First-principles data

the gas-phase dissociative electron attachment e⁻ + RuCl2Br2 → RuCl2Br + Br⁻
functional: r²SCAN-D4//ωB97X-D3(BJ)
remark: not checked against measurements
reaction threshold energy from thermochemistry at 0 K: -1.18 eV

gas-phase dissociative ionization e⁻ + GeMe2(NMe2) → GeMe(NMe2) + CH3⁺ + 2 e⁻
functional: PBE0-D3(BJ)//ωB97X-D3(BJ)
remark: not checked against measurements
reaction threshold energy from thermochemistry at 0 K: 11.51 eV

gas-phase ion-pair formation e⁻ + FeCpH(CO)2 → FeCpH(CO)⁻ + CO⁺ + e⁻
functional: B2GP-PLYP-D3(BJ)//ωB97X-D3(BJ)
remark: not checked against measurements; spin-contaminated
reaction threshold energy from thermochemistry at 0 K: 15.12 eV

gas-phase dissociative electron attachment e⁻ + Ta(NEt)H3 → Ta(NEt)H2 + H⁻
functional: PBE0-D3(BJ)//ωB97X-D3(BJ)
remark: not checked against measurements
reaction threshold energy from thermochemistry at 0 K: 2.71 eV

SiH3⁻ formation from Ge(SiH3)4 by gas-phase DEA with loss of neutral Ge(SiH3)3
functional: CCSD(T)//ωB97X-D3(BJ)
remark: not checked against measurements
reaction threshold energy from thermochemistry at 0 K: 1.62 eV

gas-phase dissociative electron attachment e⁻ + MeOCH2CH2OMe → CH3OCH2CH2⁻ (as loosely held pieces) + OCH3, parent molecule: 1,2-dimethoxyethane
functional: B2GP-PLYP-D3(BJ)//ωB97X-D3(BJ)
remark: not checked against measurements
reaction threshold energy from thermochemistry at 0 K: 2.45 eV

loss of F⁻ from CFBrI2 on gas-phase electron attachment to leave neutral CBrI2
functional: ωB97M-V//ωB97X-D3(BJ)
remark: not checked against measurements
reaction threshold energy from thermochemistry at 0 K: 1.02 eV

gas-phase dissociative ionization e⁻ + ZnCl2(NCMe) → ZnCl(NCMe)⁺ + Cl + 2 e⁻, NCMe: acetonitrile
functional: B2GP-PLYP-D3(BJ)//ωB97X-D3(BJ)
remark: not checked against measurements
reaction threshold energy from thermochemistry at 0 K: 10.33 eV

gas-phase dissociative ionization e⁻ + AcOMe → OAc + CH3⁺ + 2 e⁻, parent molecule: methyl acetate
functional: CCSD(T)//ωB97X-D3(BJ)
reaction threshold energy from thermochemistry at 0 K: 13.53 eV

gas-phase ion-pair formation e⁻ + BMe2(NH2) → BMe(NH2)⁺ + CH3⁻ + e⁻
functional: PBE0-D3(BJ)//ωB97X-D3(BJ)
remark: not checked against measurements
reaction threshold energy from thermochemistry at 0 K: 10.53 eV

Cl⁻ + Cd channel in DEA to gaseous CdCl
functional: CCSD(T)//ωB97X-D3(BJ)
remark: not checked against measurements
reaction threshold energy from thermochemistry at 0 K: -1.72 eV

gas-phase dissociative electron attachment e⁻ + GaH2(SiMe3) → GaH(SiMe3) + H⁻
functional: ωB97M-V//ωB97X-D3(BJ)
remark: not checked against measurements
reaction threshold energy from thermochemistry at 0 K: 2.53 eV

the gas-phase dissociative electron attachment e⁻ + WSF → WS⁻ + F
functional: ωB97M-V//ωB97X-D3(BJ)
remark: not checked against measurements; includes a large, rough spin-orbit shift; a ground state's spin is unsure
reaction threshold energy from thermochemistry at 0 K: 4.35 eV

gas-phase dissociative electron attachment e⁻ + InMe(OiPr) → InMe⁻ + OiPr
functional: r²SCAN-D4//ωB97X-D3(BJ)
remark: not checked against measurements
reaction threshold energy from thermochemistry at 0 K: 1.70 eV

InCl(OH2)⁺ + Cl + 2e⁻ channel in electron ionization of gaseous InCl2(OH2)
functional: PBE0-D3(BJ)//ωB97X-D3(BJ)
remark: not checked against measurements
reaction threshold energy from thermochemistry at 0 K: 10.66 eV

gas-phase dissociative electron attachment e⁻ + ZnMe(hfac) → ZnMe + hfac⁻, hfac: hexafluoroacetylacetonato
functional: PBE0-D3(BJ)//ωB97X-D3(BJ)
remark: not checked against measurements
reaction threshold energy from thermochemistry at 0 K: 0.38 eV

dissociative electron attachment to gas-phase AsCl2(SH) yielding AsCl(SH)⁻ + Cl
functional: ωB97M-V//ωB97X-D3(BJ)
remark: not checked against measurements
reaction threshold energy from thermochemistry at 0 K: 1.30 eV

dissociative electron attachment to gas-phase TaH2F yielding TaHF⁻ + H
functional: r²SCAN-D4//ωB97X-D3(BJ)
remark: not checked against measurements
reaction threshold energy from thermochemistry at 0 K: 2.41 eV

gas-phase dissociative ionization e⁻ + SnH2(NCMe) → SnH(NCMe)⁺ + H + 2 e⁻, NCMe: acetonitrile
functional: r²SCAN-D4//ωB97X-D3(BJ)
remark: not checked against measurements
reaction threshold energy from thermochemistry at 0 K: 8.60 eV

gas-phase ion-pair formation e⁻ + Ru(dmbd) → Ru⁻ + dmbd⁺ + e⁻, dmbd: 2,3-dimethylbutadiene
functional: ωB97M-V//ωB97X-D3(BJ)
remark: not checked against measurements; unsure, as CCSD(T) disagrees; an atom's spin-orbit lowering may be too small
reaction threshold energy from thermochemistry at 0 K: 9.79 eV

the gas-phase dissociative electron attachment e⁻ + LaO(OH) → La(OH)⁻ + O
functional: ωB97M-V//ωB97X-D3(BJ)
remark: not checked against measurements
reaction threshold energy from thermochemistry at 0 K: 6.78 eV

the gas-phase dissociative ionization e⁻ + RhMe(CO)2 → Rh(CO)2⁺ + CH3 + 2 e⁻
functional: r²SCAN-D4//ωB97X-D3(BJ)
remark: not checked against measurements; a ground state's spin is unsure
reaction threshold energy from thermochemistry at 0 K: 10.20 eV

gas-phase dissociative ionization e⁻ + PhNHMe → C7H8N⁺ (SMILES C[N]c1ccccc1) + H + 2 e⁻, parent molecule: N-methylaniline
functional: ωB97M-V//ωB97X-D3(BJ)
reaction threshold energy from thermochemistry at 0 K: 11.38 eV

ionizing electron collision that splits a free LaO molecule to give O + La⁺ + 2e
functional: CCSD(T)//ωB97X-D3(BJ)
remark: not checked against measurements; an atom's spin-orbit lowering may be too small
reaction threshold energy from thermochemistry at 0 K: 13.59 eV

gas-phase dissociative ionization e⁻ + SiEt → Si⁺ + C2H5 + 2 e⁻
functional: CCSD(T)//ωB97X-D3(BJ)
remark: not checked against measurements
reaction threshold energy from thermochemistry at 0 K: 10.89 eV

loss of Cl⁻ from TiCl4(PH3) on gas-phase electron attachment to leave neutral TiCl3(PH3)
functional: PBE0-D3(BJ)//ωB97X-D3(BJ)
remark: not checked against measurements
reaction threshold energy from thermochemistry at 0 K: -0.25 eV

loss of I⁻ from MnI(CO)4 on gas-phase electron attachment to leave neutral Mn(CO)4
functional: B2GP-PLYP-D3(BJ)//ωB97X-D3(BJ)
remark: not checked against measurements; a ground state's spin is unsure; spin-contaminated
reaction threshold energy from thermochemistry at 0 K: 0.11 eV

gas-phase dissociative electron attachment e⁻ + La(OMe) → La⁻ + OCH3
functional: PBE0-D3(BJ)//ωB97X-D3(BJ)
remark: not checked against measurements; an atom's spin-orbit lowering may be too small
reaction threshold energy from thermochemistry at 0 K: 4.31 eV

gas-phase ion-pair formation e⁻ + RhMeF2 → RhF2⁻ + CH3⁺ + e⁻
functional: PBE0-D3(BJ)//ωB97X-D3(BJ)
remark: not checked against measurements
reaction threshold energy from thermochemistry at 0 K: 9.40 eV

gas-phase dissociative electron attachment e⁻ + GaCpCl2 → GaCpCl⁻ (rearranged) + Cl
functional: ωB97M-V//ωB97X-D3(BJ)
remark: not checked against measurements
reaction threshold energy from thermochemistry at 0 K: 1.19 eV

gas-phase DEA channel CuCl(PF3) + e⁻ → CuCl⁻ + PF3
functional: PBE0-D3(BJ)//ωB97X-D3(BJ)
remark: not checked against measurements
reaction threshold energy from thermochemistry at 0 K: 0.22 eV

gas-phase dissociative ionization e⁻ + Mo(allyl)(CO) → Mo(allyl) + CO⁺ + 2 e⁻
functional: ωB97M-V//ωB97X-D3(BJ)
remark: not checked against measurements; a ground state's spin is unsure
reaction threshold energy from thermochemistry at 0 K: 15.66 eV